Simulation summary

When CoNiGeS4 [Cm] is calculated with PBEsol, the average distance from the Ge site to its 6 nearest neighbors is 2.414 Å.

We ran PBEsol on ZnGeSi2O7 [C2] and found that its average distance from the Ge site to its 6 nearest neighbors is 1.897 Å.

We ran PBEsol on ZrGe3O8 [P2/m] and found that its average distance from the Ge site to its 6 nearest neighbors is 1.916 Å.

We ran r²SCAN+D3(BJ) on GeSSe [P2/m] and found that its average distance from the Ge site to its 6 nearest neighbors is 2.478 Å.

We ran PBE on Pb5GeS4Se2 [C2/m] and found that its average distance from the Ge site to its 6 nearest neighbors is 2.863 Å.

We ran PBEsol on Ge6S3Se2Te [P2/m] and found that its average distance from the Ge site to its 6 nearest neighbors is 2.762 Å.